{"compound": "MgHg2Se3", "space_group": "Imm2", "system": "La incorporated on the Hg sublattice, at the allowed chemical potentials that minimize its formation energy", "method": "r2SCAN+rVV10 with HSE06 band edges", "formation energy (charge +1, Fermi level at VBM) [eV]": 0.49, "formation energy (charge 0, Fermi level at VBM) [eV]": 1.45}
{"compound": "ScCuSi", "space_group": "P-62m", "system": "neutral Cu monovacancy, Cu-rich chemical potentials", "method": "r²SCAN", "E_form [eV]": 1.8}
{"compound": "α-quartz SiO2", "space_group": "P3221", "system": "Hf on Si's site next to interstitial Na", "method": "HSE06", "remark": "shallow levels aren't counted", "highest thermodynamically stable charge state [e]": 1}
{"compound": "monoclinic zirconia", "system": "O self-interstitial", "method": "r²SCAN", "(0/+2) charge transition level above the VBM [eV]": 0.23, "(-2/0) charge transition level above the VBM [eV]": 1.66}
{"compound": "Cs2Sn(NH2)6", "space_group": "P-3", "system": "Sb incorporated on the Sn sublattice", "method": "r2SCAN+rVV10 with HSE06 band edges", "number of unpaired spins in charge state +1": 0.00, "number of unpaired spins in charge state 0": 1, "number of unpaired spins in charge state -1": 0.00}
{"compound": "(20-1) Si2Se3S surface", "space_group": "Cm", "system": "Se termination above Se and 2 Si, from the bulk band edges", "method": "r2SCAN+rVV10", "ionisation energy [eV]": 5.8}
{"compound": "columbite-type magnesium niobate", "system": "Mg monovacancy", "method": "r2SCAN with HSE06 band edges", "remark": "further charges may be stable", "emission FWHM at room temperature for electron capture in charge state +1 [eV]": 0.79}
{"compound": "LaCuS2", "space_group": "P21/c", "system": "Cu-on-La antisite", "method": "r2SCAN with HSE06 band edges", "number of unpaired spins in charge state 0": 0.00, "number of unpaired spins in charge state -1": 1, "number of unpaired spins in charge state -2": 0.00}
{"compound": "(01-12) AgRuO3 surface", "space_group": "R-3", "system": "O termination above O, from the bulk band edges", "method": "HSE06", "E_vac − E_CBM [eV]": 5.5}
{"compound": "CdGexSi1−xAs2 (x = 0.5)", "space_group": "I-42d", "system": "random solid solution", "method": "r2SCAN+rVV10", "E_mix [meV per atom]": 0.8, "mixing enthalpy interaction parameter [eV per shared site]": 0.013, "mass density [g/cm^3]": 5.34, "relative excess volume V^E/V_Vegard [%]": 0.0}
{"compound": "Rh3Si4", "space_group": "Pnma", "system": "neutral Rh monovacancy, Rh-rich growth conditions, 4c site at fractional coordinates (0.18, 0.25, 0.01)", "method": "r²SCAN", "E_form [eV]": 3.5}
{"compound": "rhombohedral lanthanum gallate", "space_group": "R-3c", "system": "Si incorporated on the Ga sublattice, at the allowed chemical potentials that minimize its formation energy", "method": "r2SCAN with HSE06 band edges", "remark": "further charges may be stable", "formation energy (charge +1, Fermi level at VBM) [eV]": -2.30}
{"compound": "wurtzite magnesium selenide", "system": "self-trapped hole (STH)", "method": "r2SCAN+rVV10", "self-trapping energy [eV]": 0.04, "energy level above the valence band maximum [eV]": 0.86, "strain energy of the distorted lattice [eV]": 0.82}
{"compound": "MgSbS2Br", "space_group": "C2/m", "method": "HSE06", "calculated band gap of the monolayer [eV]": 2.57}
{"compound": "(001) monoclinic cobalt diarsenide surface", "system": "As termination above As and Co", "method": "r²SCAN", "half the trace of the surface stress tensor (tensile positive) [N/m]": -0.4}
{"compound": "TlHgF6", "space_group": "P-1", "method": "r2SCAN+rVV10", "cell volume per atom [A^3/atom]": 15}